DFT results

r2SCAN, for the best-conducting or the mean polarisation run on Y2ScSi2 [P4/mbm] (remark: above a zero of ε1 at 0.55 eV that is too damped to count) finished: lowest plasmon resonance energy (max-conductivity or avg. polarization) = 14.83 eV